Simulation summary

formula; method; remark; result
glassy Se-Ge-Si (30 at.% Ge and 28 at.% Si, balance Se); r2SCAN+rVV10; a learned potential made the glass; "ρ 4.062 g/cm^3; Young's modulus 42.6 GPa; mean coordination number ⟨r⟩ 3.17; average bond distance 2.396 Å; E_form -0.121 eV per atom"
glassy boron magnesium aluminum oxide (Mg/(B+Mg+Al) = 0.3, Al/(B+Mg+Al) = 0.26); r2SCAN+rVV10; a learned potential made the glass; "ρ 2.580 g/cm^3; Young's modulus 77.8 GPa; mean number of nearest neighbours around a cation 4.03; average bond distance 1.753 Å; E_form -2.85 eV per atom"
glassy Cu3N; r²SCAN; a learned potential made the glass; "ρ 6.504 g/cm^3; mean coordination number ⟨r⟩ 8.85; average bond distance 2.410 Å; E_form 0.337 eV per atom"
glassy ITZO (In:Zn:Sn = 62:27:11); r2SCAN+rVV10; a learned potential made the glass; "ρ 6.605 g/cm^3; Young's modulus 104 GPa; mean number of nearest neighbours around a cation 5.29; average bond distance 2.114 Å; E_form -1.72 eV per atom"
glassy SiAlON (19.8 at.% Si, 19 at.% Al, 47.1 at.% O and 14.1 at.% N); r2SCAN+rVV10; a learned potential made the glass; "ρ 2.880 g/cm^3; Young's modulus 142 GPa; mean number of nearest neighbours around a cation 4.16; average bond distance 1.747 Å; E_form -2.58 eV per atom"
glassy aluminum hafnium strontium oxide (Al0.78Hf0.12Sr0.1O1.51); r2SCAN+rVV10; a learned potential made the glass; "ρ 4.135 g/cm^3; Young's modulus 127 GPa; mean number of nearest neighbours around a cation 4.90; average bond distance 1.957 Å; E_form -3.31 eV per atom"
amorphous Bi61Al32Ge7 oxide; r2SCAN+rVV10; a learned potential made the glass; "ρ 6.946 g/cm^3; Young's modulus 56.8 GPa; mean number of nearest neighbours around a cation 4.79; average bond distance 2.117 Å; E_form -1.94 eV per atom"
glassy AsS; r2SCAN+rVV10; a learned potential made the glass; "ρ 3.374 g/cm^3; Young's modulus 15.5 GPa; mean coordination number ⟨r⟩ 2.50; average bond distance 2.325 Å; E_form -0.0377 eV per atom"
glassy IGZO (In:Zn:Ga = 50:30:20); r2SCAN+rVV10; a learned potential made the glass; "ρ 6.255 g/cm^3; Young's modulus 102 GPa; mean number of nearest neighbours around a cation 4.93; average bond distance 2.063 Å; E_form -1.76 eV per atom"
glassy indium tin silicon oxide (Sn/(In+Sn+Si) = 0.35, Si/(In+Sn+Si) = 0.14); r2SCAN+rVV10; a learned potential made the glass; "ρ 6.171 g/cm^3; Young's modulus 106 GPa; mean number of nearest neighbours around a cation 5.46; average bond distance 2.067 Å; E_form -1.94 eV per atom"
glassy As-Te-Se (36 at.% Te and 14 at.% Se, balance As); r2SCAN+rVV10; a learned potential made the glass; "ρ 5.113 g/cm^3; Young's modulus 19.1 GPa; mean coordination number ⟨r⟩ 2.53; average bond distance 2.572 Å; E_form 0.0817 eV per atom"
glassy S-Te-Ge (31 at.% Te and 29 at.% Ge, balance S); r2SCAN+rVV10; a learned potential made the glass; "ρ 3.952 g/cm^3; Young's modulus 17.5 GPa; mean coordination number ⟨r⟩ 2.58; average bond distance 2.403 Å; E_form -0.140 eV per atom"
glassy aluminum calcium silicon boron oxide (Ca/(Al+Ca+Si+B) = 0.25, Si/(Al+Ca+Si+B) = 0.25, B/(Al+Ca+Si+B) = 0.19); r2SCAN+rVV10; a learned potential made the glass; "ρ 2.670 g/cm^3; Young's modulus 74.4 GPa; mean number of nearest neighbours around a cation 4.45; average bond distance 1.898 Å; E_form -3.08 eV per atom"
glassy Se-Ge (46 at.% Ge, balance Se); r2SCAN+rVV10; a learned potential made the glass; "ρ 4.666 g/cm^3; Young's modulus 26.6 GPa; mean coordination number ⟨r⟩ 2.89; average bond distance 2.462 Å; E_form -0.146 eV per atom"
glassy aluminum hafnium yttrium oxide (Hf/(Al+Hf+Y) = 0.27, Y/(Al+Hf+Y) = 0.1); r2SCAN+rVV10; a learned potential made the glass; "ρ 5.431 g/cm^3; Young's modulus 143 GPa; mean number of nearest neighbours around a cation 5.26; average bond distance 1.966 Å; E_form -3.43 eV per atom"
glassy aluminum tantalum titanium oxide (Ta/(Al+Ta+Ti) = 0.21, Ti/(Al+Ta+Ti) = 0.14); r2SCAN+rVV10; a learned potential made the glass; "ρ 4.735 g/cm^3; Young's modulus 141 GPa; mean number of nearest neighbours around a cation 4.99; average bond distance 1.873 Å; E_form -3.18 eV per atom"
melt-quenched amorphous Fe-Ta-P-Si (18 at.% Ta, 15 at.% P and 10 at.% Si, balance Fe); r²SCAN; a learned potential made the glass; "ρ 9.293 g/cm^3; mean coordination number ⟨r⟩ 12.0; average bond distance 2.630 Å; E_form -0.167 eV per atom"
amorphous Ta55Te45 oxide; r2SCAN+rVV10; a learned potential made the glass; "ρ 6.461 g/cm^3; Young's modulus 65.0 GPa; mean number of nearest neighbours around a cation 4.90; average bond distance 1.957 Å; E_form -2.22 eV per atom"
glassy Ge-S-Te (33 at.% S and 20 at.% Te, balance Ge); r2SCAN+rVV10; a learned potential made the glass; "ρ 4.354 g/cm^3; Young's modulus 28.5 GPa; mean coordination number ⟨r⟩ 2.90; average bond distance 2.471 Å; E_form -0.0922 eV per atom"
glassy tin zinc gallium oxide (Zn/(Sn+Zn+Ga) = 0.34, Ga/(Sn+Zn+Ga) = 0.29); r2SCAN+rVV10; a learned potential made the glass; "ρ 6.037 g/cm^3; Young's modulus 111 GPa; mean number of nearest neighbours around a cation 5.09; average bond distance 2.004 Å; E_form -1.78 eV per atom"
glassy hafnium indium tin gallium oxide (In/(Hf+In+Sn+Ga) = 0.26, Sn/(Hf+In+Sn+Ga) = 0.24, Ga/(Hf+In+Sn+Ga) = 0.21); r2SCAN+rVV10; a learned potential made the glass; "ρ 7.215 g/cm^3; Young's modulus 119 GPa; mean number of nearest neighbours around a cation 5.62; average bond distance 2.070 Å; E_form -2.40 eV per atom"
amorphous Si59Ba28Mg13 oxide; r2SCAN+rVV10; a learned potential made the glass; "ρ 3.570 g/cm^3; Young's modulus 55.6 GPa; mean number of nearest neighbours around a cation 5.05; average bond distance 2.160 Å; E_form -3.11 eV per atom"
glassy Se-As (39 at.% As, balance Se); r2SCAN+rVV10; a learned potential made the glass; "ρ 4.407 g/cm^3; Young's modulus 15.0 GPa; mean coordination number ⟨r⟩ 2.40; average bond distance 2.425 Å; E_form -0.0287 eV per atom"
glassy hafnium niobium lanthanum oxide (Nb/(Hf+Nb+La) = 0.17, La/(Hf+Nb+La) = 0.1); r2SCAN+rVV10; a learned potential made the glass; "ρ 8.195 g/cm^3; Young's modulus 115 GPa; mean number of nearest neighbours around a cation 6.40; average bond distance 2.135 Å; E_form -3.58 eV per atom"